* Cs3TaO8 (No. 121): LDA volume per atom 17.3 Å^3/atom
* InGa4Al3As8 (No. 160): PBEsol (remark: without LO-TO splitting) highest optical phonon frequency at Γ 372 cm⁻¹
* MgYScAl (No. 216): SevenNet-0 (machine-learned potential) enthalpy of formation -0.28 eV atom⁻¹
* NaBeSb (No. 194): DD-r2SCANH calculated E_g (direct) 2.346 eV
* CsLiHgF6 (P3m1): HSE06 enthalpy of formation -1.66 eV atom⁻¹
* Ga2AlAsSb2 (No. 156), under uniaxial strain of +2.25% in the [0001] direction: r2SCAN volume per atom 27.4 Å^3/atom
* CoSr2I6 (No. 12): PBEsol maximum spin magnetic moment on a single atom 2.272 Bohr magnetons
* wurtzite InP (P63mc), +1.5% uniaxial strain along [1-100]: r2SCAN E(ε) − E(0) 1.690 meV per atom, longitudinal stress in uniaxial tension (+) or compression (−) 1.420 GPa
* titanium(II) fluoride (No. 160): r2SCAN+D3(BJ) calculated energy band gap 1.54 eV
* barium fluosilicate (No. 148): r2SCAN+D3(BJ)-ATM (remark: doubtful) orientationally averaged effective hole mass (harmonic average) 2.967 m_e
* ZrV2C2 (Immm), on the lattice of ZrTa2C2: LDA calculated energy band gap 0.00 eV
* AgHg2InSe2S2 (No. 8): LDA enthalpy of formation -0.31 eV atom⁻¹
* La2Co3AgSi4 (No. 21): PBEsol DOS near E_F (about ±0.4 eV) 0.746 states/eV per atom, spin polarisation near the Fermi level 0.27 %, VRH shear modulus G 65.23 GPa, Hill-averaged Young's modulus 166.7 GPa, highest Γ-point phonon frequency of the simulation cell 374.4 cm⁻¹, maximum spin magnetic moment on a single atom 0.751 Bohr magnetons
* In2GaAl2Sb5 (No. 119): r2SCAN+D3(BJ)-ATM (remark: doubtful: it includes the strain energy of another functional's geometry) enthalpy of formation -0.21 eV atom⁻¹
* LiBiW2O8 (I-4): WC volume per atom 12.8 Å^3/atom
* BaAgAu2Ga (No. 119): PET-OMat-S (machine-learned potential) c44 14.08 GPa, isotropic Poisson ratio (VRH) 0.407, aggregate compressional wave velocity V_P 2.752 km/s, polycrystalline shear wave velocity 1.090 km/s, θ_D from elastic constants 126.2 K